NbP (space group I41md), (114) surface by DFT (r2SCAN) → surface energy per unit area 2.5 J m-2
VPt3 (space group Pm-3m), (211) surface by DFT (r2SCAN) → surface energy per unit area 2.2 J m-2
CsMoO3F (space group I-42m), (110) surface by r2SCAN+rVV10 → surface energy per unit area 0.6 J m-2
Ti4CrFeC4H2 (space group P4mm), (112) surface by DFT (PBEsol) → surface energy per unit area 2.3 J m-2
(301)-oriented Mo2MnB2 surface (space group P4/mbm, tetragonal) by r2SCAN+rVV10 → surface energy per unit area 3.6 J m-2
(100)-oriented Mn4GaGe surface (space group P4/nmm, tetragonal) by DFT (r2SCAN) → surface energy per unit area 1.4 J m-2
LaMoN3 (space group R3c), (10-14) surface by DFT (r2SCAN) → surface energy per unit area 1.2 J m-2
MoFe3Al6Si2 (space group P4/mmm), (001) surface by DFT (r2SCAN) → surface energy per unit area 1.6 J m-2